Simulation summary

compound & case & theory & remark & result \\
\hline
reaction NiCp(NO)* → Ni(NO)* + (Cp)* on Al/Ni-terminated NiAl(110) precovered with 22.4 Ni per nm² & 0.94 nm² cell & r2SCAN+rVV10//rev-vdW-DF2 & the same calculation in rev-vdW-DF2 missed its lab check on clean surfaces' barriers; the surface itself rearranges; may include the slab's own magnetism; the layer rearranges into a higher form than its reference, and a lower one may exist; an adsorbed state may be short-lived; only an estimate, as no saddle converged & activation barrier from the adsorbed reactant 0.29 eV \\
reaction AlH(Cp)* → Al(Cp)* + H* on Al-terminated D023-ZrAl3(110) & - & RPBE//rev-vdW-DF2 & - & activation barrier from the adsorbed reactant 0.09 eV \\
CCHCHCHC(ads) → CHCHC(ads) + CHC(ads) on Ir(100) & - & rev-vdW-DF2 & this method missed its lab check & activation barrier from the adsorbed reactant 1.18 eV \\
the reaction Co(acac)3* → Co(acac)2* + acac* on Si-terminated CoSi2(111) precovered with 16.1 Si per nm² & 1.49 nm² cell, acac: acetylacetonate & optB88-vdW//rev-vdW-DF2 & the same calculation in rev-vdW-DF2 missed its lab check on clean surfaces' barriers; the barrier may be far too high, as the path may not begin at the reactant's lowest pose; DFT didn't follow the whole path & activation barrier from the adsorbed reactant 1.73 eV; energy of the transition state relative to the gas-phase reactant -0.22 eV \\
reaction Cu(iPr-amd)* → Cu(CH3CH(CH3)NC(CH3)NC(CH3)CH3)* + H* on Al/Cu-terminated θ-CuAl2(101) & iPr-amd: N,N'-diisopropylacetamidinate & optB88-vdW//rev-vdW-DF2 & the same calculation in rev-vdW-DF2 missed its lab check & activation barrier from the adsorbed reactant 1.53 eV; energy of the transition state relative to the gas-phase reactant -3.00 eV \\
*HCHO → *HCO + *H on CO*-precovered Rh(111), 9.9 CO* nm⁻² & 1.01 nm² cell & rev-vdW-DF2 & this method missed its lab check on clean surfaces' barriers; the barrier may be too high, as the path starts above the reactants' lowest state & activation barrier from the adsorbed reactant 0.55 eV; reverse activation barrier from the separately adsorbed products 0.78 eV; energy of the transition state less that on the clean surface, both relative to the gas 0.77 eV \\
the reaction SiI4* → SiI3* + I* on Si-terminated Mo5Si3(110) & - & RPBE//rev-vdW-DF2 & the barrier may be too low, as DFT didn't follow the whole path; it probably has a faster way to split & activation barrier from the adsorbed reactant 0.34 eV; energy of the transition state relative to the gas-phase reactant -0.39 eV \\
surface reaction SiH$_{3}$Cl_ad → SiH$_{2}$Cl_ad + H_ad on Si-terminated NiSi$_{2}$(111) in the presence of 15.6 coadsorbed Ni per nm² & 1.15 nm² cell & rev-vdW-DF2 & this method missed its lab check on clean surfaces' barriers & activation barrier from the adsorbed reactant 0.14 eV; reverse activation barrier from the separately adsorbed products 0.17 eV; energy of the transition state relative to the gas-phase reactant -1.66 eV \\
reaction Hf(CH3O)(MeCp)2N* → Hf(MeCp)2N* + CH3O* on Hf/N-terminated HfN(100) & - & RPBE//rev-vdW-DF2 & - & activation barrier from the adsorbed reactant 0.91 eV \\
the reaction H2* → 2 H* on Mo(110) precovered with 2.3 (EtCp) per nm² & 1.75 nm² cell & rev-vdW-DF2 & this method missed its lab check on clean surfaces' barriers; an adsorbed state may be short-lived; it may split as it lands; the saddle has no imaginary mode on a rigid slab; the saddle is mainly another motion than the bond's breaking & activation barrier from the adsorbed reactant 0.01 eV \\
*CH$_{3}$CH$_{2}$OH → *CH$_{3}$CHOH + *H on CO*-precovered Ru(0001), 9.8 CO* nm⁻² & 1.02 nm² cell & rev-vdW-DF2 & this method missed its lab check on clean surfaces' barriers; the barrier may be too high, as the path starts above the reactants' lowest state & activation barrier from the adsorbed reactant 1.35 eV \\
the reaction Ti(CH3)2Cp2* → Ti(CH3)2(Cp)* + (Cp)* on Si-terminated C54-TiSi2(111) precovered with 8.8 Cl per nm² & 1.82 nm² cell & optB88-vdW//rev-vdW-DF2 & the same calculation in rev-vdW-DF2 missed its lab check on clean surfaces' barriers; the surface itself rearranges; the layer rearranges into a lower form than its reference; the barrier may be far too high, as the path may not begin at the reactant's lowest pose; counts from the reactant's rearranged layer; the top may be too high, as its layer is in a higher form than the reactant's; may include a further rebuilding of the surface; a lower path may have been missed; only an estimate, as no saddle converged & activation barrier from the adsorbed reactant 2.11 eV \\